Simulation summary

According to DFT-r2SCAN, CaInTe2 (P-3m1) has a charge-current spin polarization P_j (majority spin positive) of 0.00 %, a lowest plasma frequency ω_p along any direction of 0.23 eV, a largest principal plasma frequency of 2.51 eV, a ρ × λ of 61.2 10⁻¹⁶ Ω m², a best-axis ρλ product of 41.1 10⁻¹⁶ Ω m² and an rms group velocity of electrons at the Fermi energy of 4.07 10⁵ m/s.
At the r2SCAN+rVV10 level, monoclinic Li5Ir4F (P2/m) shows a charge-current spin polarization P_j (majority spin positive) of 0.00 %, an rms group velocity of electrons at the Fermi energy of 4.27 10⁵ m/s, a lowest plasma frequency ω_p along any direction of 0.29 eV, a ρ × λ of 18.1 10⁻¹⁶ Ω m², a best-axis ρλ product of 9.2 10⁻¹⁶ Ω m² and a worst-axis ρλ product of 994.2 10⁻¹⁶ Ω m².
According to DFT-r2SCAN, tetragonal InNb4O6 (P4/mmm) has a charge-current spin polarization P_j (majority spin positive) of 0.00 %, a lowest plasma frequency ω_p along any direction of 3.35 eV, a largest principal plasma frequency of 3.37 eV, a ρ × λ of 20.6 10⁻¹⁶ Ω m², a best-axis ρλ product of 20.0 10⁻¹⁶ Ω m² and a worst-axis ρλ product of 20.9 10⁻¹⁶ Ω m².
At the DFT-r2SCAN level, monoclinic WAl4 (Cm) shows a charge-current spin polarization P_j (majority spin positive) of 0.00 %, a lowest plasma frequency ω_p along any direction of 1.32 eV, a largest principal plasma frequency of 3.02 eV, a ρ × λ of 34.5 10⁻¹⁶ Ω m², a best-axis ρλ product of 20.3 10⁻¹⁶ Ω m² and a worst-axis ρλ product of 73.9 10⁻¹⁶ Ω m².
At the DFT-r2SCAN level, rock-salt zirconium carbide (Fm-3m) shows a charge-current spin polarization P_j (majority spin positive) of 0.00 %, a lowest plasma frequency ω_p along any direction of 3.30 eV, a largest principal plasma frequency of 3.30 eV, a ρ × λ of 32.0 10⁻¹⁶ Ω m², a best-axis ρλ product of 32.0 10⁻¹⁶ Ω m² and a worst-axis ρλ product of 32.0 10⁻¹⁶ Ω m².
According to DFT-r2SCAN, cubic Ba2HfTaO6 (Fm-3m) has a charge-current spin polarization P_j (majority spin positive) of 0.00 %, a lowest plasma frequency ω_p along any direction of 3.59 eV, a largest principal plasma frequency of 3.59 eV, a ρ × λ of 21.7 10⁻¹⁶ Ω m², a best-axis ρλ product of 21.7 10⁻¹⁶ Ω m² and a worst-axis ρλ product of 21.7 10⁻¹⁶ Ω m².
According to DFT-r2SCAN, orthorhombic Ag4Au2Bi (Cmcm) has a charge-current spin polarization P_j (majority spin positive) of 0.00 %, a lowest plasma frequency ω_p along any direction of 5.36 eV, a largest principal plasma frequency of 6.35 eV, a ρ × λ of 13.7 10⁻¹⁶ Ω m², a best-axis ρλ product of 11.6 10⁻¹⁶ Ω m² and a worst-axis ρλ product of 16.0 10⁻¹⁶ Ω m².
At the DFT-r2SCAN level, hexagonal Lu2Y (P6/mmm) shows a charge-current spin polarization P_j (majority spin positive) of 0.00 %, a lowest plasma frequency ω_p along any direction of 1.69 eV, a largest principal plasma frequency of 2.09 eV, a ρ × λ of 30.5 10⁻¹⁶ Ω m², a best-axis ρλ product of 26.4 10⁻¹⁶ Ω m² and a worst-axis ρλ product of 33.1 10⁻¹⁶ Ω m².